Calculated properties

Crystal, Symmetry, Method, Result
Ba2SrS3, Immm, r²SCAN+rVV10, elastic constant (C11) 84.5 GPa; elastic constant (C12) 17.2 GPa; elastic constant (C13) 43.4 GPa; elastic constant (C22) 110 GPa; elastic constant (C23) 17.7 GPa; elastic constant (C33) 86.1 GPa
cubic polonium dioxide (PoO2), "Fm-3m, no. 225", r²SCAN, elastic constant (C11) 358 GPa; elastic constant (C12) 98.1 GPa; elastic constant (C44) 61.4 GPa
triclinic copper monofluorophosphate (CuPO3F), "P-1, no. 2", r²SCAN, elastic constant (C24) -5.6 GPa; elastic constant (C25) 5.6 GPa; elastic constant (C26) -3.8 GPa; elastic constant (C34) -2.2 GPa; elastic constant (C35) 3.3 GPa; elastic constant (C36) 1.7 GPa
triclinic CrMgSF5, "P1, no. 1", r²SCAN+U, elastic constant (C24) 0.1 GPa; elastic constant (C25) -6.5 GPa; elastic constant (C26) -1.8 GPa; elastic constant (C34) -0.7 GPa; elastic constant (C35) -14.8 GPa; elastic constant (C36) 0.0 GPa
monoclinic Y6C2N, "C2/m, no. 12", r²SCAN+rVV10, elastic constant (C44) 31.1 GPa; elastic constant (C55) 64.0 GPa; elastic constant (C66) 49.3 GPa; elastic constant (C15) -5.2 GPa; elastic constant (C25) 12.2 GPa; elastic constant (C35) 12.5 GPa
triclinic PaBr11, "P-1, no. 2", r²SCAN+rVV10, elastic constant (C45) -0.2 GPa; elastic constant (C46) 0.8 GPa; elastic constant (C56) -0.3 GPa
NiPtIn4, P4/mmm, r²SCAN, elastic constant (C11) 144 GPa; elastic constant (C12) 74.2 GPa; elastic constant (C13) 77.1 GPa; elastic constant (C33) 152 GPa; elastic constant (C44) 36.9 GPa; elastic constant (C66) 37.3 GPa
monoclinic tritin tetroxide (Sn3O4), "P2_1/c, no. 14", r²SCAN+rVV10, elastic constant (C44) 75.4 GPa; elastic constant (C55) 28.5 GPa; elastic constant (C66) 35.2 GPa; elastic constant (C15) 2.6 GPa; elastic constant (C25) 10.0 GPa; elastic constant (C35) -16.1 GPa
monoclinic Al2Au3Ti4, "C2/m, no. 12", r²SCAN, elastic constant (C11) 164 GPa; elastic constant (C12) 116 GPa; elastic constant (C13) 114 GPa; elastic constant (C22) 243 GPa; elastic constant (C23) 61.7 GPa; elastic constant (C33) 182 GPa
orthorhombic PdTl2BrCl3, "Amm2, no. 38", r²SCAN+rVV10, elastic constant (C44) 13.0 GPa; elastic constant (C55) 10.3 GPa; elastic constant (C66) 10.0 GPa
monoclinic Ga2Y4O, "P2_1/m, no. 11", r²SCAN, elastic constant (C11) 110 GPa; elastic constant (C12) 32.6 GPa; elastic constant (C13) 48.6 GPa; elastic constant (C22) 101 GPa; elastic constant (C23) 35.9 GPa; elastic constant (C33) 124 GPa
CaMg3Ni8, R3m, r²SCAN, elastic constant (C11) 215 GPa; elastic constant (C12) 86.2 GPa; elastic constant (C13) 77.8 GPa; elastic constant (C33) 214 GPa; elastic constant (C44) 57.4 GPa; elastic constant (C14) -11.6 GPa
cubic Rh3CaC, "Pm-3m, no. 221", r²SCAN, elastic constant (C11) 321 GPa; elastic constant (C12) 118 GPa; elastic constant (C44) 71.0 GPa
matlockite-type bismuth oxide iodide, -, r²SCAN+rVV10, elastic constant (C11) 110 GPa; elastic constant (C12) 43.2 GPa; elastic constant (C13) 17.1 GPa; elastic constant (C33) 30.8 GPa; elastic constant (C44) 13.5 GPa; elastic constant (C66) 45.4 GPa
Zn3Al7, C2/m, r²SCAN, elastic constant (C44) 33.9 GPa; elastic constant (C55) 33.5 GPa; elastic constant (C66) 34.2 GPa; elastic constant (C15) -0.2 GPa; elastic constant (C25) -0.1 GPa; elastic constant (C35) -1.2 GPa
tetragonal ScFeSr2AsO3, "P4/nmm, no. 129", r²SCAN, elastic constant (C11) 170 GPa; elastic constant (C12) 76.9 GPa; elastic constant (C13) 53.7 GPa; elastic constant (C33) 124 GPa; elastic constant (C44) 54.3 GPa; elastic constant (C66) 72.8 GPa
rhombohedral AlGa3Ni4, "R3, no. 146", r²SCAN, elastic constant (C15) -0.8 GPa
tetragonal Ni7MgAs2, "I4/mmm, no. 139", r²SCAN, elastic constant (C11) 218 GPa; elastic constant (C12) 122 GPa; elastic constant (C13) 141 GPa; elastic constant (C33) 207 GPa; elastic constant (C44) 80.8 GPa; elastic constant (C66) 73.4 GPa
CaFe2O4-type Ho2BaO4, -, r²SCAN, elastic constant (C11) 201 GPa; elastic constant (C12) 74.1 GPa; elastic constant (C13) 83.7 GPa; elastic constant (C22) 273 GPa; elastic constant (C23) 90.5 GPa; elastic constant (C33) 213 GPa
triclinic Ni2CuTeO6, "P1, no. 1", r²SCAN+U, elastic constant (C11) 301 GPa; elastic constant (C12) 139 GPa; elastic constant (C13) 117 GPa; elastic constant (C22) 272 GPa; elastic constant (C23) 111 GPa; elastic constant (C33) 260 GPa
C7H6S5, P-1, r²SCAN+rVV10, elastic constant (C24) -0.2 GPa; elastic constant (C25) 0.4 GPa; elastic constant (C26) -0.8 GPa; elastic constant (C34) -6.2 GPa; elastic constant (C35) -1.5 GPa; elastic constant (C36) -0.1 GPa
orthorhombic Ca5Sr7, "Cmmm, no. 65", r²SCAN, elastic constant (C11) 19.6 GPa; elastic constant (C12) 14.4 GPa; elastic constant (C13) 11.8 GPa; elastic constant (C22) 15.1 GPa; elastic constant (C23) 11.2 GPa; elastic constant (C33) 20.8 GPa
triclinic V5Ti, "P-1, no. 2", r²SCAN, elastic constant (C11) 206 GPa; elastic constant (C12) 117 GPa; elastic constant (C13) 104 GPa; elastic constant (C22) 223 GPa; elastic constant (C23) 91.5 GPa; elastic constant (C33) 236 GPa
monoclinic PbNaB5O9, "P2_1/c, no. 14", r²SCAN, elastic constant (C46) 3.6 GPa